Simulation summary

According to hybrid DFT (HSE06), SbAs (space group R3̄m, #166) has a theoretical monolayer bandgap E_g of 2.04 eV.
At the DFT (r2SCAN) level, a (101̄0) slab of Ba₃InCl₃F₆ (space group P6₃/m, #176) (outermost layer Cl, subsurface Ba and 2 F) shows a surface energy γ of 0.31 J m⁻².
At the r2SCAN+rVV10 with HSE06 band edges level, Li_Cd in ordered CdTe₀.₇₅S₀.₂₅ (space group Pmm2, #25) (Wyckoff site 1b, x = 0, y = 0.5, z = 0.06, growth conditions minimizing the defect formation energy) shows a defect formation energy ΔH_D,q (q = 0, E_F = E_V) of 0.91 eV and a defect formation energy ΔH_D,q (q = -1, E_F = E_V) of 0.95 eV.
At the r2SCAN with HSE06 band edges level, Naᵢ in polar orthorhombic ZrO₂ (remark: further charges may be stable) shows a photoluminescence linewidth at 300 K for recombination of a valence-band hole with the defect in charge state 0 of 0.63 eV.
According to DFT (r2SCAN), a (011) slab of BaMg₅Ag₂ (space group Immm, #71) (outermost layer a half layer of Ba, subsurface Mg) has a surface energy γ of 0.79 J m⁻².
At the hybrid DFT (HSE06) level, a (001) slab of SrMgB₂O₅ (space group P2₁/c, #14) (outermost layer O, subsurface Sr, from the bulk band edges) shows an electron affinity χ of 0.38 eV.
According to DFT (r2SCAN), a (210) slab of V₄MoSb₄ (space group I4/m, #87) (outermost layer VSb (out of V₄MoSb₂), subsurface Sb, V₃MoSb (out of V₄MoSb₂) and Sb) has an E_vac − E_F of 4.53 eV.
At the r2SCAN+rVV10 level, V_As⁰ in Sr₃Si₂As₄ (space group C2/c, #15) (Wyckoff site 8f, x = 0.24, y = 0.43, z = 0.25, As-rich chemical potential) shows a formation enthalpy of 2.94 eV.
At the DFT (r2SCAN) level, a (110) slab of calciborite (CaB₂O₄) (outermost layer Ca, subsurface O) shows a surface energy γ of 0.78 J m⁻².
According to DFT (r2SCAN), a (110) slab of Sc₂CrB₆ (space group Pbam, #55) (outermost layer B, subsurface ScCrB) has an E_vac − E_F of 3.92 eV.
At the DFT (r2SCAN) level, the (12-1) surface of Y2Co3Si5 (space group C2/c) (ending in Y2Co3Si5 over Y2Co3Si5) shows a local moment on the cobalt atoms nearest the surface of 1.00 μB.
At the r2SCAN+rVV10 with HSE06 band edges level, Br_S in AsS (space group Pbcn, #60) (Wyckoff 8d, x = 0.13, y = 0.12, z = 0.45, optimal growth conditions for forming this defect) shows a defect formation energy ΔH_D,q (q = +1, E_F = E_V) of 0.52 eV, a defect formation energy ΔH_D,q (q = 0, E_F = E_V) of 1.44 eV and a defect formation energy ΔH_D,q (q = -1, E_F = E_V) of 2.64 eV.
At the CCSD(T) embedded in RPA+ level, vacancy-assisted diffusion of substitutional aluminum on zinc sites in ZnSe (-1 charge state) (remark: this method missed its lab check) shows an E_mig for diffusion in three dimensions of 1.44 eV.
At the hybrid DFT (HSE06) level, a (0001) slab of SrMg₂N₂ (space group P3̄m1, #164) (outermost layer Mg, subsurface N, from the bulk band edges) shows an ionization potential of 3.63 eV.
At the DFT (r2SCAN) level, an isolated La solute atom in CaAg₂Ge₂ (space group I4/mmm, #139) (remark: it replaces Ca; with a chemical potential of -1.68 eV for the replaced atom) shows an E_sol relative to the pure solute element of -2.66 eV.
At the DFT (r2SCAN) level, the (01-1) surface of Cu2InAlSe3S (space group P1) (ending in Cu over S, from the bulk band edges) shows an electron affinity χ of 4.38 eV.
At the r2SCAN+rVV10 level, a (001) slab of Cu₂GaAlTe₄ (space group I4̄2m, #121) (outermost layer a half layer of Cu, subsurface 2 Te, from the bulk band edges) shows an electron affinity χ of 4.01 eV.
At the DFT (r2SCAN) level, the (0001) surface of LaTaGe3 (space group P63/mmc) (ending in half a plane of Ta over LaGe3) shows a surface energy γ of 1.40 J m⁻².
At the r2SCAN with HSE06 band edges level, O vacancy in Ga2Al2As2O9 (space group Pbam) (site 2c at 0 0.5 0) shows a transition level ε(-/0) measured from the VBM of 4.32 eV, a transition level ε(-/0) measured down from the CBM of 0.68 eV, a transition level ε(2-/-) measured from the VBM of 4.49 eV and a transition level ε(2-/-) measured down from the CBM of 0.51 eV.
At the r2SCAN with HSE06 band edges level, Ga on Ti's site in anatase TiO2 (space group I41/amd) shows a transition level ε(2+/3+) measured from the VBM of 0.68 eV and a transition level ε(2+/3+) measured down from the CBM of 2.96 eV.
At the r2SCAN+U level, a (101̄) slab of MnGe₂F₆ (space group P2₁/c, #14) (outermost layer F, subsurface F and F) shows a scalar surface stress ½ Tr f (positive if tensile) of 0.6 N/m.
According to DFT (r2SCAN), a (101) slab of PrRh₂Ge₂ (space group I4/mmm, #139) (outermost layer a half layer of Pr, subsurface Rh) has an E_vac − E_F of 3.29 eV.
At the r2SCAN with HSE06 band edges level, Be_Al in θ-Al₂O₃ (space group C2/m, #12) (site multiplicity 4, Wyckoff letter i, coordinates 0.09, 0, 0.3) (remark: further charges may be stable) shows a spectral width of the emission at T = 300 K (e⁻ capture, initial q = 0) of 0.84 eV.
At the DD-RSH-CAM level, C_O in cubic Sc₂O₃ shows a 0–0 transition energy for electron capture starting from charge state +3 of 3.68 eV, a lattice reorganization energy λ (e⁻ capture, initial q = +3) of 2.08 eV, a PL peak position for radiative electron capture by the +3 charge state of 1.60 eV and a spectral width of the emission at T = 300 K (e⁻ capture, initial q = +3) of 0.84 eV.
According to DFT (r2SCAN), Bi and In on each other's sites in Bi3In5S12 (space group C2/m) (charge: 0) has an E_f (close antisite pair) of 0.70 eV.
According to DFT (r2SCAN), the (110) surface of chalcopyrite AgGaS2 (space group I-42d) (ending in S over AgGa) has a surface energy γ of 0.46 J m⁻².
According to r2SCAN+rVV10, SnGeO₃ (space group P2₁/c, #14) has an E_vac − E_CBM (monolayer) of 3.35 eV, a vertical distance between the top and bottom atoms of a layer of 5.69 Å, a bulk interlayer spacing of 6.66 Å and a closest atomic contact between neighboring layers of 3.56 Å.
According to hybrid DFT (HSE06), Hᵢ in Bi₄Cu₄S₉ (space group Pnma, #62) has a transition level ε(-/+) measured from the VBM of 1.28 eV and a transition level ε(-/+) measured down from the CBM of 0.27 eV.
At the hybrid DFT (HSE06) level, Sr_Ag in β-AgVO₃ (space group Cm, #8) (site 2a: 0.3 0 0.91) (remark: further charges may be stable) shows a transition level ε(0/+) measured from the VBM of 2.04 eV and a transition level ε(0/+) measured down from the CBM of 0.81 eV.
At the DFT (r2SCAN) level, a (101̄1) slab of Pt₂ZrAl (space group P6₃/mmc, #194) (outermost layer Al, subsurface Zr) shows an E_vac − E_F of 3.78 eV.
According to hybrid DFT (HSE06), O vacancy in Pb4Zr3TiO12 (space group Cm) (site 2a at 0.2 0 0.1) (remark: further charges may be stable; The perfect crystal gains by a distortion that a defect or a carrier set off in another calculation, so it is probably unstable at 0 K, and these numbers are for the undistorted form) has a transition level ε(0/2+) measured from the VBM of 2.86 eV and a transition level ε(0/2+) measured down from the CBM of 1.12 eV.
According to DFT (r2SCAN), a (100) slab of LaCr₂Al₂₀ (space group Fd3̄m, #227) (outermost layer a half layer of Al, subsurface 2 Al) has an E_vac − E_F of 3.99 eV.